Relaxed structures from a DFT study of Ru(cymene)(tmm) adsorbed on Ru(0001) precovered with 3.8 NH per nm²

They can include metastable forms and reference structures, such as a clean host or a free molecule. Learned potentials proposed many of the starting structures, and made any amorphous part.

A slab (C14H26N6Ru101), relaxed in rev-vdW-DF2 with the first 50 atoms held:
147
Lattice="13.5531 0 0 -6.7765 11.7373 0 0 0 27.5" pbc="T T F"
Ru 0 1.565 6
Ru 2.711 1.565 6
Ru 5.421 1.565 6
Ru 8.132 1.565 6
Ru 10.842 1.565 6
Ru -1.355 3.912 6
Ru 1.355 3.912 6
Ru 4.066 3.912 6
Ru 6.777 3.912 6
Ru 9.487 3.912 6
Ru -2.711 6.26 6
Ru 0 6.26 6
Ru 2.711 6.26 6
Ru 5.421 6.26 6
Ru 8.132 6.26 6
Ru -4.066 8.607 6
Ru -1.355 8.607 6
Ru 1.355 8.607 6
Ru 4.066 8.607 6
Ru 6.776 8.607 6
Ru -5.421 10.955 6
Ru -2.711 10.955 6
Ru 0 10.955 6
Ru 2.711 10.955 6
Ru 5.421 10.955 6
Ru 1.355 0.782 8.138
Ru 4.066 0.782 8.138
Ru 6.777 0.782 8.138
Ru 9.487 0.782 8.138
Ru 12.198 0.782 8.138
Ru 0 3.13 8.138
Ru 2.711 3.13 8.138
Ru 5.421 3.13 8.138
Ru 8.132 3.13 8.138
Ru 10.843 3.13 8.138
Ru -1.355 5.477 8.138
Ru 1.355 5.477 8.138
Ru 4.066 5.477 8.138
Ru 6.777 5.477 8.138
Ru 9.487 5.477 8.138
Ru -2.711 7.825 8.138
Ru 0 7.825 8.138
Ru 2.711 7.825 8.138
Ru 5.421 7.825 8.138
Ru 8.132 7.825 8.138
Ru -4.066 10.172 8.138
Ru -1.355 10.172 8.138
Ru 1.355 10.172 8.138
Ru 4.066 10.172 8.138
Ru 6.777 10.172 8.138
Ru -0.005 1.56 10.245
Ru 8.134 1.557 10.243
Ru -2.702 6.272 10.249
Ru 10.848 1.542 10.281
Ru 2.708 1.555 10.295
Ru 5.436 1.561 10.265
Ru -1.341 3.922 10.293
Ru 1.345 3.905 10.272
Ru 4.076 3.921 10.252
Ru 6.77 3.893 10.298
Ru 9.478 3.917 10.282
Ru -0.006 6.252 10.251
Ru 2.721 6.268 10.284
Ru 5.416 6.272 10.269
Ru 8.147 6.266 10.276
Ru -4.058 8.596 10.257
Ru -1.368 8.589 10.289
Ru 1.375 8.608 10.267
Ru 4.063 8.609 10.282
Ru 6.776 8.593 10.282
Ru -2.714 10.95 10.27
Ru -5.408 10.96 10.302
Ru 0.011 10.974 10.29
Ru 2.714 10.955 10.263
Ru 5.407 10.961 10.294
Ru 10.847 3.131 12.309
Ru 1.289 5.462 12.312
Ru 6.844 5.49 12.33
Ru 0.015 7.844 12.312
Ru -1.306 10.147 12.322
Ru 1.315 10.156 12.325
Ru 6.775 10.161 12.318
Ru 4.006 0.711 12.415
Ru 1.43 0.756 12.418
Ru 9.554 0.777 12.387
Ru 12.138 0.768 12.403
Ru 0.018 3.196 12.41
Ru 2.692 3.154 12.378
Ru 8.146 3.214 12.411
Ru -1.282 5.429 12.406
Ru 9.422 5.401 12.415
Ru 4.066 5.463 12.361
Ru 2.707 7.799 12.398
Ru 5.429 7.795 12.388
Ru 8.07 7.792 12.394
Ru -4.059 10.25 12.412
Ru 4.049 10.209 12.414
Ru 6.793 0.754 12.466
Ru 5.398 3.145 12.476
Ru -2.683 7.829 12.467
N -0.002 1.565 13.596
N 8.236 1.605 13.628
N -2.691 6.148 13.615
N -4.132 8.657 13.616
N 5.366 1.486 13.656
N 3.997 3.97 13.685
H 0.445 7.597 14.238
H 7.13 10.242 14.352
H 0.019 1.597 14.621
H -2.733 6.1 14.639
H -4.134 8.643 14.643
C 2.785 9.656 14.58
H 5.335 1.503 14.682
H 8.23 1.673 14.652
H 3.978 3.922 14.712
C 4.987 7.795 14.715
C 4.152 10.15 14.668
C 3.592 7.327 14.759
C 2.462 8.24 14.772
H 1.995 10.389 14.767
C 5.241 9.213 14.909
H 3.429 6.271 14.957
H 5.768 7.078 14.98
H 4.302 11.193 14.955
C 1.047 7.809 15.177
H 0.04 9.748 15.231
C 6.602 9.747 15.216
H 1.408 5.653 15.27
H 7.27 8.949 15.568
C 1.01 6.466 15.902
C 0.244 8.893 15.897
H 6.535 10.538 15.977
H -0.033 6.202 16.131
H -0.734 8.481 16.188
Ru 3.925 8.653 16.52
H 1.582 6.502 16.841
H 0.763 9.254 16.794
H 5.135 6.707 18.097
C 4.162 7.206 18.095
H 6.201 8.932 18.135
C 5.203 9.377 18.127
H 3.305 6.55 18.265
C 2.805 9.19 18.335
H 5.166 10.457 18.284
H 1.909 8.593 18.516
C 4.087 8.576 18.542
H 2.697 10.264 18.507

A slab (C14H26N6Ru101), relaxed in rev-vdW-DF2 with the first 50 atoms held:
147
Lattice="13.5531 0 0 -6.7765 11.7373 0 0 0 27.5" pbc="T T F"
Ru 0 1.565 6
Ru 2.711 1.565 6
Ru 5.421 1.565 6
Ru 8.132 1.565 6
Ru 10.842 1.565 6
Ru -1.355 3.912 6
Ru 1.355 3.912 6
Ru 4.066 3.912 6
Ru 6.777 3.912 6
Ru 9.487 3.912 6
Ru -2.711 6.26 6
Ru 0 6.26 6
Ru 2.711 6.26 6
Ru 5.421 6.26 6
Ru 8.132 6.26 6
Ru -4.066 8.607 6
Ru -1.355 8.607 6
Ru 1.355 8.607 6
Ru 4.066 8.607 6
Ru 6.776 8.607 6
Ru -5.421 10.955 6
Ru -2.711 10.955 6
Ru 0 10.955 6
Ru 2.711 10.955 6
Ru 5.421 10.955 6
Ru 1.355 0.782 8.138
Ru 4.066 0.782 8.138
Ru 6.777 0.782 8.138
Ru 9.487 0.782 8.138
Ru 12.198 0.782 8.138
Ru 0 3.13 8.138
Ru 2.711 3.13 8.138
Ru 5.421 3.13 8.138
Ru 8.132 3.13 8.138
Ru 10.843 3.13 8.138
Ru -1.355 5.477 8.138
Ru 1.355 5.477 8.138
Ru 4.066 5.477 8.138
Ru 6.777 5.477 8.138
Ru 9.487 5.477 8.138
Ru -2.711 7.825 8.138
Ru 0 7.825 8.138
Ru 2.711 7.825 8.138
Ru 5.421 7.825 8.138
Ru 8.132 7.825 8.138
Ru -4.066 10.172 8.138
Ru -1.355 10.172 8.138
Ru 1.355 10.172 8.138
Ru 4.066 10.172 8.138
Ru 6.777 10.172 8.138
Ru 2.71 1.576 10.246
Ru 0.012 10.956 10.246
Ru -0.003 1.57 10.274
Ru 5.422 1.568 10.287
Ru 8.129 1.567 10.252
Ru 10.855 1.578 10.271
Ru -1.359 3.914 10.277
Ru 1.365 3.885 10.317
Ru 4.056 3.912 10.251
Ru 6.776 3.906 10.267
Ru 9.495 3.905 10.275
Ru -2.7 6.258 10.274
Ru -0.008 6.267 10.285
Ru 2.719 6.265 10.294
Ru 5.416 6.263 10.284
Ru 8.147 6.285 10.297
Ru -4.07 8.596 10.252
Ru -1.347 8.6 10.287
Ru 1.357 8.616 10.255
Ru 4.074 8.599 10.287
Ru 6.785 8.596 10.255
Ru -5.423 10.947 10.289
Ru -2.709 10.955 10.264
Ru 2.691 10.952 10.29
Ru 5.433 10.955 10.278
Ru 12.205 0.715 12.333
Ru 9.514 0.775 12.317
Ru 8.077 3.136 12.315
Ru 9.442 5.449 12.333
Ru 1.355 5.464 12.326
Ru 6.828 5.467 12.323
Ru 4.048 10.217 12.324
Ru 1.327 0.733 12.393
Ru 4.048 0.741 12.373
Ru 6.766 0.852 12.397
Ru -0.012 3.128 12.393
Ru 5.52 3.11 12.401
Ru 10.811 3.134 12.402
Ru -1.345 5.503 12.391
Ru 4.081 5.558 12.409
Ru -2.642 7.818 12.403
Ru -0.062 7.78 12.405
Ru 2.788 7.786 12.408
Ru 5.351 7.785 12.416
Ru -4.019 10.17 12.377
Ru -1.373 10.211 12.379
Ru 6.751 10.267 12.415
Ru 2.708 3.125 12.476
Ru 8.145 7.797 12.483
Ru 1.383 10.201 12.469
N 4.165 3.972 13.609
N 1.382 8.534 13.604
N 6.69 8.647 13.611
N -0.041 11.038 13.647
N 2.683 1.474 13.663
N -3.971 8.614 13.661
H 1.377 5.696 14.387
H 9.584 1.068 14.563
C 10.793 2.883 14.648
H 4.246 3.965 14.632
C 10.752 4.341 14.579
H 1.38 8.549 14.628
H 6.665 8.69 14.636
H 2.76 1.408 14.685
C 12.126 2.308 14.702
C -0.212 3.111 14.735
H 9.783 4.829 14.745
C -1.603 5.168 14.749
H -3.967 8.669 14.685
H -0.088 11.036 14.672
H 12.222 1.222 14.825
H 8.65 2.582 14.795
H 0.703 2.584 15.001
C -0.322 4.539 15.022
H -1.763 6.211 15.017
C 9.588 2.067 15.062
C 0.901 5.365 15.363
H 2.31 3.704 15.527
H -0.098 7.309 15.513
H 9.573 1.863 16.146
C 1.992 4.588 16.097
C 0.56 6.657 16.105
H 2.871 5.237 16.228
H 1.489 7.207 16.325
Ru -1.626 3.65 16.503
H 1.645 4.265 17.088
H 0.063 6.434 17.059
H 10.813 1.5 17.914
H 9.524 3.659 17.918
C 11.722 2.099 18.011
C 10.481 4.177 18.025
H 12.636 1.533 18.202
H 10.414 5.247 18.235
C -0.692 4.18 18.41
C -1.927 3.447 18.501
H 0.237 3.655 18.642
H -0.7 5.243 18.66

A slab (C14H26N6Ru101), relaxed in rev-vdW-DF2 with the first 50 atoms held:
147
Lattice="13.5531 0 0 -6.7765 11.7373 0 0 0 27.5" pbc="T T F"
Ru 0 1.565 6
Ru 2.711 1.565 6
Ru 5.421 1.565 6
Ru 8.132 1.565 6
Ru 10.842 1.565 6
Ru -1.355 3.912 6
Ru 1.355 3.912 6
Ru 4.066 3.912 6
Ru 6.777 3.912 6
Ru 9.487 3.912 6
Ru -2.711 6.26 6
Ru 0 6.26 6
Ru 2.711 6.26 6
Ru 5.421 6.26 6
Ru 8.132 6.26 6
Ru -4.066 8.607 6
Ru -1.355 8.607 6
Ru 1.355 8.607 6
Ru 4.066 8.607 6
Ru 6.776 8.607 6
Ru -5.421 10.955 6
Ru -2.711 10.955 6
Ru 0 10.955 6
Ru 2.711 10.955 6
Ru 5.421 10.955 6
Ru 1.355 0.782 8.138
Ru 4.066 0.782 8.138
Ru 6.777 0.782 8.138
Ru 9.487 0.782 8.138
Ru 12.198 0.782 8.138
Ru 0 3.13 8.138
Ru 2.711 3.13 8.138
Ru 5.421 3.13 8.138
Ru 8.132 3.13 8.138
Ru 10.843 3.13 8.138
Ru -1.355 5.477 8.138
Ru 1.355 5.477 8.138
Ru 4.066 5.477 8.138
Ru 6.777 5.477 8.138
Ru 9.487 5.477 8.138
Ru -2.711 7.825 8.138
Ru 0 7.825 8.138
Ru 2.711 7.825 8.138
Ru 5.421 7.825 8.138
Ru 8.132 7.825 8.138
Ru -4.066 10.172 8.138
Ru -1.355 10.172 8.138
Ru 1.355 10.172 8.138
Ru 4.066 10.172 8.138
Ru 6.777 10.172 8.138
Ru 2.706 1.562 10.247
Ru 2.714 6.266 10.242
Ru -1.365 8.608 10.248
Ru 4.062 8.601 10.242
Ru -5.421 10.96 10.247
Ru -0.005 10.963 10.248
Ru 0.019 1.553 10.279
Ru 5.431 1.562 10.258
Ru 8.128 1.567 10.285
Ru 10.843 1.575 10.266
Ru -1.366 3.908 10.266
Ru 1.359 3.917 10.282
Ru 4.062 3.914 10.276
Ru 6.791 3.909 10.272
Ru 9.488 3.913 10.274
Ru 8.142 6.248 10.274
Ru -2.715 6.262 10.286
Ru 0.01 6.255 10.279
Ru 5.414 6.264 10.288
Ru -4.059 8.6 10.258
Ru 1.373 8.597 10.308
Ru 6.773 8.609 10.277
Ru -2.697 10.947 10.315
Ru 2.719 10.948 10.28
Ru 5.419 10.949 10.28
Ru 9.544 0.747 12.326
Ru 12.189 0.765 12.314
Ru 0.007 3.146 12.316
Ru 5.449 3.144 12.319
Ru -1.297 5.449 12.326
Ru 6.72 5.508 12.324
Ru 8.132 7.793 12.321
Ru 4.104 0.799 12.385
Ru 6.753 0.802 12.391
Ru 2.719 3.123 12.381
Ru 8.116 3.11 12.381
Ru 10.866 3.114 12.382
Ru 1.306 5.444 12.41
Ru 4.103 5.402 12.402
Ru 9.494 5.501 12.388
Ru -2.74 7.836 12.392
Ru 0.007 7.792 12.383
Ru 5.507 7.829 12.404
Ru -4.061 10.13 12.384
Ru 1.388 10.182 12.383
Ru 4.072 10.231 12.41
Ru 6.787 10.168 12.382
Ru 1.353 0.783 12.487
Ru 2.683 7.84 12.503
Ru -1.365 10.178 12.501
N 2.701 6.16 13.637
N 4.148 8.664 13.636
N 2.776 1.612 13.673
N -1.37 8.516 13.672
N -5.428 10.874 13.672
N 0.072 11.014 13.672
H 6.504 5.562 14.274
C 9.634 2.449 14.645
H 2.797 1.596 14.698
H -0.482 2.985 14.693
C 8.339 3.126 14.705
C 10.904 3.16 14.664
C 10.799 4.611 14.659
C 9.524 5.318 14.723
H 2.708 6.123 14.663
H -1.348 8.525 14.698
H 4.186 8.675 14.662
H -5.404 10.862 14.698
H 0.076 10.99 14.698
H 9.652 1.361 14.791
H 12.204 1.424 14.756
H -1.837 5.194 14.81
H 7.481 2.511 14.975
C 8.3 4.562 14.963
H 9.562 6.371 14.997
C -1.373 2.472 15.11
H 5.656 3.541 15.24
C 6.997 5.266 15.262
H 7.713 7.33 15.346
C 5.943 4.37 15.909
C 7.162 6.609 15.972
H 5.03 4.956 16.093
H -1.263 2.461 16.207
H 6.169 7.046 16.155
Ru 9.654 3.807 16.486
H 6.298 3.956 16.864
H 7.68 6.496 16.934
H 10.797 1.722 17.947
C 9.861 2.284 18.012
H -1.55 3.924 17.998
C -2.529 4.406 18.056
H 8.964 1.683 18.178
C 8.635 4.33 18.35
H -2.511 5.479 18.255
C 9.888 3.639 18.496
H 7.712 3.78 18.544
H 8.598 5.396 18.582

A slab (C14H26N6Ru101), relaxed in rev-vdW-DF2 with the first 50 atoms held:
147
Lattice="13.5531 0 0 -6.7765 11.7373 0 0 0 27.5" pbc="T T F"
Ru 0 1.565 6
Ru 2.711 1.565 6
Ru 5.421 1.565 6
Ru 8.132 1.565 6
Ru 10.842 1.565 6
Ru -1.355 3.912 6
Ru 1.355 3.912 6
Ru 4.066 3.912 6
Ru 6.777 3.912 6
Ru 9.487 3.912 6
Ru -2.711 6.26 6
Ru 0 6.26 6
Ru 2.711 6.26 6
Ru 5.421 6.26 6
Ru 8.132 6.26 6
Ru -4.066 8.607 6
Ru -1.355 8.607 6
Ru 1.355 8.607 6
Ru 4.066 8.607 6
Ru 6.776 8.607 6
Ru -5.421 10.955 6
Ru -2.711 10.955 6
Ru 0 10.955 6
Ru 2.711 10.955 6
Ru 5.421 10.955 6
Ru 1.355 0.782 8.138
Ru 4.066 0.782 8.138
Ru 6.777 0.782 8.138
Ru 9.487 0.782 8.138
Ru 12.198 0.782 8.138
Ru 0 3.13 8.138
Ru 2.711 3.13 8.138
Ru 5.421 3.13 8.138
Ru 8.132 3.13 8.138
Ru 10.843 3.13 8.138
Ru -1.355 5.477 8.138
Ru 1.355 5.477 8.138
Ru 4.066 5.477 8.138
Ru 6.777 5.477 8.138
Ru 9.487 5.477 8.138
Ru -2.711 7.825 8.138
Ru 0 7.825 8.138
Ru 2.711 7.825 8.138
Ru 5.421 7.825 8.138
Ru 8.132 7.825 8.138
Ru -4.066 10.172 8.138
Ru -1.355 10.172 8.138
Ru 1.355 10.172 8.138
Ru 4.066 10.172 8.138
Ru 6.777 10.172 8.138
Ru 2.707 1.573 10.242
Ru 4.058 3.913 10.246
Ru -4.071 8.607 10.242
Ru 0.013 10.951 10.248
Ru 0 1.568 10.274
Ru 5.426 1.566 10.29
Ru 8.127 1.556 10.253
Ru 10.862 1.575 10.271
Ru -1.359 3.909 10.28
Ru 1.364 3.888 10.32
Ru 6.772 3.919 10.276
Ru 9.501 3.907 10.273
Ru -2.702 6.255 10.29
Ru -0.009 6.264 10.29
Ru 2.715 6.264 10.297
Ru 5.415 6.257 10.274
Ru 8.144 6.267 10.258
Ru -1.343 8.607 10.285
Ru 1.365 8.617 10.25
Ru 4.061 8.606 10.266
Ru 6.795 8.598 10.29
Ru 2.699 10.947 10.295
Ru -5.421 10.957 10.264
Ru -2.714 10.95 10.274
Ru 5.426 10.96 10.263
Ru 12.22 0.716 12.325
Ru 9.514 0.783 12.321
Ru 8.089 3.073 12.308
Ru 1.353 5.468 12.329
Ru 5.381 7.85 12.333
Ru 4.111 10.184 12.328
Ru 6.75 10.189 12.328
Ru 1.348 0.737 12.382
Ru 4.057 0.744 12.373
Ru 6.766 0.863 12.405
Ru -0.008 3.124 12.402
Ru 5.517 3.122 12.404
Ru 10.812 3.14 12.408
Ru -1.359 5.499 12.39
Ru 4.092 5.549 12.407
Ru 6.776 5.485 12.379
Ru 9.474 5.45 12.373
Ru -2.619 7.837 12.41
Ru -0.069 7.774 12.407
Ru 2.801 7.786 12.408
Ru -4.053 10.167 12.371
Ru -1.375 10.21 12.382
Ru 2.711 3.124 12.48
Ru 8.122 7.836 12.485
Ru 1.382 10.2 12.464
N 4.156 3.973 13.621
N 1.384 8.528 13.591
N -0.042 11.04 13.645
N 2.691 1.473 13.666
N 8.107 6.197 13.671
N -3.986 8.656 13.657
H 9.813 0.847 14.449
H 1.283 5.808 14.391
C -1.256 2.251 14.634
H 4.235 3.976 14.643
H 1.379 8.536 14.615
H 12.478 1.172 14.743
H 2.773 1.408 14.689
C 10.922 2.726 14.666
C -0.109 3.144 14.718
C 10.766 4.169 14.729
H 8.084 6.213 14.699
H -3.969 8.675 14.683
H -0.096 11.05 14.67
C -1.653 5.083 14.839
H 8.815 2.277 14.911
H 9.771 4.567 14.923
H 0.844 2.683 14.968
C 9.794 1.795 15.051
C -0.324 4.551 15.051
H -1.877 6.115 15.1
C 0.843 5.461 15.377
H -0.243 7.362 15.476
H 2.328 3.87 15.601
H 9.876 1.454 16.096
C 1.995 4.781 16.116
C 0.41 6.736 16.103
H 2.85 5.473 16.155
H 1.299 7.324 16.378
Ru -1.536 3.534 16.529
H -0.128 6.487 17.029
H 1.706 4.52 17.142
H 10.937 1.366 17.959
C 11.855 1.955 18.025
H 9.67 3.529 18.036
C 10.633 4.042 18.11
H -0.783 1.378 18.171
H 10.58 5.108 18.344
C -0.527 4.022 18.408
C -1.763 3.296 18.534
H 0.406 3.484 18.588
H -0.512 5.081 18.672

A slab (C14H26N6Ru101), relaxed in rev-vdW-DF2 with the first 50 atoms held:
147
Lattice="13.5531 0 0 -6.7765 11.7373 0 0 0 27.5" pbc="T T F"
Ru 0 1.565 6
Ru 2.711 1.565 6
Ru 5.421 1.565 6
Ru 8.132 1.565 6
Ru 10.842 1.565 6
Ru -1.355 3.912 6
Ru 1.355 3.912 6
Ru 4.066 3.912 6
Ru 6.777 3.912 6
Ru 9.487 3.912 6
Ru -2.711 6.26 6
Ru 0 6.26 6
Ru 2.711 6.26 6
Ru 5.421 6.26 6
Ru 8.132 6.26 6
Ru -4.066 8.607 6
Ru -1.355 8.607 6
Ru 1.355 8.607 6
Ru 4.066 8.607 6
Ru 6.776 8.607 6
Ru -5.421 10.955 6
Ru -2.711 10.955 6
Ru 0 10.955 6
Ru 2.711 10.955 6
Ru 5.421 10.955 6
Ru 1.355 0.782 8.138
Ru 4.066 0.782 8.138
Ru 6.777 0.782 8.138
Ru 9.487 0.782 8.138
Ru 12.198 0.782 8.138
Ru 0 3.13 8.138
Ru 2.711 3.13 8.138
Ru 5.421 3.13 8.138
Ru 8.132 3.13 8.138
Ru 10.843 3.13 8.138
Ru -1.355 5.477 8.138
Ru 1.355 5.477 8.138
Ru 4.066 5.477 8.138
Ru 6.777 5.477 8.138
Ru 9.487 5.477 8.138
Ru -2.711 7.825 8.138
Ru 0 7.825 8.138
Ru 2.711 7.825 8.138
Ru 5.421 7.825 8.138
Ru 8.132 7.825 8.138
Ru -4.066 10.172 8.138
Ru -1.355 10.172 8.138
Ru 1.355 10.172 8.138
Ru 4.066 10.172 8.138
Ru 6.777 10.172 8.138
Ru 2.713 1.563 10.247
Ru 8.13 6.245 10.25
Ru -0.001 6.261 10.246
Ru -0.001 10.955 10.226
Ru 5.423 10.957 10.23
Ru 0 1.542 10.293
Ru 5.425 1.543 10.293
Ru 8.12 1.553 10.28
Ru 10.861 1.56 10.283
Ru -1.361 3.927 10.271
Ru 1.368 3.921 10.293
Ru 4.057 3.917 10.282
Ru 6.787 3.934 10.279
Ru 9.494 3.919 10.27
Ru -2.71 6.244 10.298
Ru 2.711 6.242 10.296
Ru 5.431 6.252 10.26
Ru -4.074 8.6 10.261
Ru -1.334 8.621 10.292
Ru 1.343 8.62 10.29
Ru 4.077 8.623 10.283
Ru 6.779 8.61 10.299
Ru 2.712 10.948 10.302
Ru -5.433 10.953 10.278
Ru -2.691 10.96 10.288
Ru 9.492 0.832 12.325
Ru -0.049 3.095 12.326
Ru 5.486 3.114 12.328
Ru 8.125 3.075 12.335
Ru 10.853 3.132 12.347
Ru -2.698 7.887 12.325
Ru 2.713 7.89 12.331
Ru -4.061 10.112 12.332
Ru 1.357 0.777 12.391
Ru 4.073 0.784 12.393
Ru 6.774 0.882 12.422
Ru 12.208 0.87 12.423
Ru 2.711 3.209 12.416
Ru -1.425 5.432 12.419
Ru 1.426 5.434 12.424
Ru 3.989 5.434 12.418
Ru 9.562 5.438 12.417
Ru 0.001 7.824 12.393
Ru 5.396 7.842 12.385
Ru 8.161 7.922 12.412
Ru -1.425 10.141 12.42
Ru 1.43 10.125 12.423
Ru 3.993 10.122 12.425
Ru 6.841 10.143 12.412
Ru 6.784 5.445 12.46
N 2.712 1.604 13.625
N -0.001 6.219 13.603
N 5.34 6.259 13.617
N 8.221 6.299 13.602
N 0.007 10.971 13.568
N 5.41 10.964 13.578
H -0.008 6.21 14.629
H 5.35 6.311 14.645
H 8.208 6.364 14.63
H 0.001 10.976 14.595
H 5.415 10.977 14.604
H 2.713 1.617 14.651
H 5.132 3.784 15.195
H -5.641 9.92 15.233
H 6.791 3.473 15.752
C 5.736 3.46 16.062
H 5.461 2.418 16.291
H 5.022 9.023 16.282
C 7.68 9.777 16.305
C 5.701 8.19 16.466
C 7.103 8.412 16.528
H 6.973 10.562 16.613
H 3.356 4.621 16.823
H 4.08 6.779 16.794
C 5.164 6.894 16.756
C 7.967 7.293 16.775
H 9.045 7.449 16.845
H -4.941 9.91 16.873
C 6 5.769 17.015
C 7.412 6.017 17.06
C 5.477 4.369 17.277
H 8.081 5.198 17.336
C 4 4.331 17.669
H 3.715 3.31 17.961
H 6.067 3.972 18.123
Ru 6.473 7.45 18.433
H 3.787 5.001 18.516
H 6.668 9.931 19.766
H 4.471 8.793 19.903
C 7.146 8.956 19.882
C 5.005 7.847 20.013
H 8.225 8.973 20.045
H 4.391 6.986 20.284
C 7.035 6.594 20.372
C 6.38 7.871 20.429
H 8.112 6.548 20.549
H 6.472 5.701 20.649
